First-principles data

ZnMnGa4S8 (P-4, tetragonal) by r2SCAN -> electrons per atom (filled shells, Ga 4p) 1.7, electrons per atom (filled shells, S 3p) 4.7, band centre from the valence band top (filled shells, S 3p) -2.51 eV